DFT results

1. NiPdUO6 (space group P42nm): r²SCAN+U electron DOS effective mass 5.1 m_e, effective density of states in the conduction band at 300 K 2.9e+20 per cm³, separation between the lowest conduction band and the next one of the same spin 0.00 eV, valence-band hole effective mass 15 m_e, valence-band density-of-states effective mass 17 m_e, effective density of states for holes at T = 300 K 1.7e+21 per cm³
2. tetragonal Hf<sub>2</sub>TiO<sub>6</sub> (space group P4<sub>2</sub>/mnm): r²SCAN K<sub>0</sub> 229 GPa
3. Hf2N2Se (space group Immm): HSE06 theoretical energy band gap 2.9 eV
4. monoclinic Pb<sub>2</sub>MgBr<sub>6</sub> (space group C2/m): r²SCAN+rVV10 shifted to the HSE06 gap refractive index at 26° from [001] at a wavelength of 589 nm 2.26, refractive index for 589 nm light polarised parallel to the b-axis 2.27, RI at 589 nm (vibration direction 24° from a) 2.31
5. Cs2ThI4Br2 (space group C2/m, monoclinic): HSE06 theoretical minimum direct band gap 4.09 eV, theoretical SOC-corrected band gap 3.95 eV, theoretical direct band gap with SOC 3.95 eV
6. RbPuRuO6 (space group Imma): r²SCAN+U shortest Ru–O distance 1.87 Å, shortest Pu–O distance 2.04 Å, shortest Rb–O distance 3.24 Å
7. orthorhombic MgIr<sub>2</sub>In<sub>2</sub> (space group Immm): r²SCAN free-carrier plasma energy without interband screening 5.12 eV, lowest principal unscreened plasma frequency 3.80 eV, lowest plasmon frequency 14.16 eV, −Re(ε)/Im(ε) at a wavelength of 633 nm 0.22, solar absorptivity of the opaque material 44 %, T<sub>vis</sub> of a 10 nm film 31 %
8. monoclinic Ba<sub>2</sub>In<sub>2</sub>Bi<sub>2</sub>As (space group C2/m): r²SCAN+rVV10 E<sub>F</sub>-referenced center of mass of the occupied Bi 6s partial DOS -10.69 eV, n(Bi 6p) per atom summed over filled states 3.7, E<sub>F</sub>-referenced center of mass of the occupied Bi 6p partial DOS -2.12 eV, n(As 4s) per atom summed over filled states 1.6, E<sub>F</sub>-referenced center of mass of the occupied As 4s partial DOS -10.37 eV, n(As 4p) per atom summed over filled states 4.4